Computed values

According to DFT (LDA), ScZrRuAg (P4mm, #99) has an electronic density of states near the Fermi level (within about 0.2 eV) of 0.883 states/eV per atom and an average band velocity magnitude at EF of 3.297 10⁵ m/s.

At the optB88-vdW level, CdPbS2 (P4/mmm) shows a computed electronic band gap of 0.00 eV.

At the DFT-HSE06 level, a substitutional Zr impurity at the Ti site in Ti2RuAu (P4/mmm, #123) (sublattice concentration 1/16) (remark: doubtful: the cells may differ in a second way, such as a distortion that only some of them made, so their differences needn't come from the stated change) shows a substitution energy E_sub of -0.10 eV.

According to r2SCAN+D4, a neutral Al-on-Ag antisite (next to 9 Ag and 3 Al) in Ag3Al (C2/c) (32-atom cell, Ag-rich) (remark: doubtful) has an E_f of 0.09 eV.

At the vdW-DF-C09 level, Sn2PtS5Se (Cm, #8) shows a harmonic mean of the directional hole effective masses of 0.627 m_0.

According to vdW-DF3-opt2, CuIn2Sn2 (C2/c, #15) has an electronic density of states near the Fermi level (within about 0.2 eV) of 0.408 states/eV per atom.

According to DFT-PBEsol, the (11-20) facet of CoAuSn6 (R-3, #148) (12.6 Å thick film) has an electronic density of states near the Fermi level (within about 0.2 eV) of 0.524 states/eV per atom.

According to DFT (LDA), the (110) facet of CaAg2TeSe4 (Imma, #74) (8.5 Å thick film) has a computed electronic band gap of 0.00 eV.